Computed values

r2SCAN gives AlCa3As3 in Pnma an energy of formation of -1.27 eV/atom. r2SCAN predicts that TlBO3 in R-3c has an energy of formation of -1.70 eV/atom. r²SCAN+rVV10 predicts that InAc2Te in Cmcm has an energy of formation of -1.21 eV/atom. r²SCAN+rVV10 gives TlKO in C2/m an energy of formation of -1.13 eV/atom. r2SCAN predicts that Hf4UC5 in R-3m has an energy of formation of -0.91 eV/atom. r2SCAN predicts that Cu7AsS6 in P213 has an energy of formation of -0.18 eV/atom. r2SCAN gives Sc2Mo4Al3C3 in Cmcm an energy of formation of -0.46 eV/atom. HSE06+D3 predicts that CaLi2GeO4 in I-42m has an energy of formation of -2.44 eV/atom. r²SCAN+U gives UNaO3 in Pnma an energy of formation of -3.12 eV/atom. In experiments on it, the formation enthalpy is -360 kcal/mol (298 K). r²SCAN+rVV10 gives Sc3Te in Cmcm an energy of formation of -0.70 eV/atom. r2SCAN gives Al4Ti2Hf in I4/mmm an energy of formation of -0.43 eV/atom. r2SCAN gives Pt4Si in P4/nmm an energy of formation of -0.48 eV/atom. r2SCAN predicts that VZrCrTe4 in Cm has an energy of formation of -0.71 eV/atom. r²SCAN+rVV10 gives V2CrCsO7 in P2/c an energy of formation of -2.57 eV/atom. r²SCAN+rVV10 gives Al2Fe3Ge in P63/mmc an energy of formation of -0.15 eV/atom. r2SCAN predicts that La4Zr3O12 in R-3 has an energy of formation of -3.75 eV/atom. r2SCAN gives Co3O4 in Fd-3m an energy of formation of -1.36 eV/atom. Experiment gives it a formation enthalpy of -854 kJ/mol (298 K). HSE06 predicts that tetragonal Cu2S has an energy of formation of -0.28 eV/atom. In experiments on Cu2S (P21/c), the formation enthalpy is -19 kcal/mol (crystalline, from alpha sulfur). r²SCAN+rVV10 gives K2Te in Fm-3m an energy of formation of -1.21 eV/atom. r²SCAN+rVV10 gives CsSb in P212121 an energy of formation of -0.62 eV/atom. r2SCAN predicts that ZnHg3Se4 in I-42m has an energy of formation of -0.40 eV/atom. HSEsol gives TcHf3Sr24O32 in Pm-3m an energy of formation of -2.97 eV/atom. r²SCAN+rVV10 predicts that FeBi16Ge16Te47 in P1 has an energy of formation of -0.15 eV/atom. r²SCAN+rVV10 gives InZnGeAs3 in Cm an energy of formation of -0.24 eV/atom. r²SCAN+U predicts that WMg3O6 in R-3 has an energy of formation of -2.75 eV/atom. r²SCAN+rVV10 gives CrHoO4Cl in C2/m an energy of formation of -2.60 eV/atom. r²SCAN+rVV10 predicts that ErNaS2 in I41/amd has an energy of formation of -2.13 eV/atom. optB86b-vdW predicts that Hf2PSe2 in R-3m has an energy of formation of -1.34 eV/atom. r2SCAN gives SnMn3 in Pm-3m an energy of formation of -0.06 eV/atom. r2SCAN gives In3HgSr2 in Cm an energy of formation of -0.60 eV/atom. r2SCAN predicts that GaNi3Mn in Amm2 has an energy of formation of -0.31 eV/atom. r2SCAN predicts that BaBe2B2O6 in Fddd has an energy of formation of -2.95 eV/atom.